Simulation summary

When F on C's site next to Ge on Si's site in 4H-SiC in P63mc is calculated with HSE06 (remark: shallow levels aren't counted), the highest thermodynamically stable charge state is 3 e and the most negative stable charge state is -1 e. We ran HSE06 on the S-Zr pair (SO–ZrSi) in alpha-quartz O2Si in #154 (remark: S_O–Zr_Si(+3) may not be converged; shallow levels aren't counted) and found that its highest thermodynamically stable charge state is 3 e. When a missing Hf atom (VHf) in monoclinic HfO2 in #14 is calculated with HSE06 (remark: v_Hf(+1) can rearrange into a lower defect; the host may rearrange around v_Hf(+1); a lower state of v_Hf(+1) may be missing; shallow levels aren't counted), the highest thermodynamically stable charge state is 1 e. When the Al-Si pair (AlZr–SiHf) in monoclinic HfO4Zr in #7 (atomically ordered alloy) is calculated with HSE06 (remark: the host may rearrange around Al_Zr–Si_Hf(+2); shallow levels aren't counted), the highest thermodynamically stable charge state is 2 e. We ran HSE06 on Al on Ga's site next to Fe on Ga's site in wurtzite GaN in P63mc (remark: shallow levels aren't counted) and found that its highest thermodynamically stable charge state is 0 e and its most negative stable charge state is -1 e.